Calculations on Zr₆FeLaCsCl₁₈ [#163] with HSE06 hybrid DFT yield a computed band-gap energy of 2.47 eV.

Calculations on Cu₂Ca₂BaGe₂ [#166] with r2SCAN meta-GGA yield a (ρλ)_max (worst transport axis) of 87.8 ×10⁻¹⁶ Ω m².

Calculations on Al₄Ni₅Fe [#123] with r2SCAN meta-GGA yield a site-projected magnetic moment of Fe of 3.16 μ_B.

With r²SCAN+U+rVV10, we obtain for Na2MnI5 [Cm] a saturation magnetization of 0.16 T and a spin polarization at the Fermi level of 77 %.